DFT results

At the hybrid DFT (HSE06) level, the (Sn_Si–Nᵢ) defect complex in Si-I (charge 0, spin 1/2, about Cs symmetry, nucleus: Si with 4 Si at 2.33 to 2.36 Å, 3.75 Å from the atom with the most spin, mean of 2 alike) (remark: sensitive to the k-mesh; the isotropic part lacks core polarization) shows a weakest principal silicon-29 hyperfine coupling of -20.0 MHz, a ²⁹Si hyperfine parameter A_2 (principal values ordered by magnitude) of -20.9 MHz and a ²⁹Si A-tensor eigenvalue of greatest magnitude of -30.0 MHz.
At the hybrid DFT (HSE06) level, Cr on Si's site in 4H-SiC [P63mc] (4H polytype, charge -2, spin 2, on the quasi-cubic site of Si, about C3v symmetry, nucleus: Si with 4 C at 1.83 to 1.92 Å, 3.09 Å from the atom with the most spin, mean of 3 alike) (remark: the isotropic part lacks core polarization) shows a weakest principal silicon-29 hyperfine coupling of -8.93 MHz, a ²⁹Si hyperfine parameter A_2 (principal values ordered by magnitude) of -9.16 MHz and a ²⁹Si A-tensor eigenvalue of greatest magnitude of -10.4 MHz.
According to hybrid DFT (HSE06), the C_N defect in β-Si₃N₄ [No. 176] (charge 0, spin 1/2, on the N site with 3 Si at a mean 1.73 Å, about C3h symmetry, nucleus: Si with 4 N at 1.73 to 1.74 Å, 3.38 Å from the atom with the most spin, mean of 6 alike) (remark: the isotropic part lacks core polarization) has a weakest principal silicon-29 hyperfine coupling of 0.46 MHz, a ²⁹Si hyperfine parameter A_2 (principal values ordered by magnitude) of 1.99 MHz and a ²⁹Si A-tensor eigenvalue of greatest magnitude of 2.09 MHz.
According to hybrid DFT (HSE06), the Se_O defect in quartz (SiO₂) [No. 154] (charge -1, spin 1/2, about C1 symmetry, nucleus: Si with 3 O at 1.67 to 1.69 Å and 1 Se at 2.43 Å, with the most spin) (remark: this charge is never the stable one; the isotropic part lacks core polarization) has a weakest principal silicon-29 hyperfine coupling of -1013 MHz, a ²⁹Si hyperfine parameter A_2 (principal values ordered by magnitude) of -1023 MHz and a ²⁹Si A-tensor eigenvalue of greatest magnitude of -1133 MHz.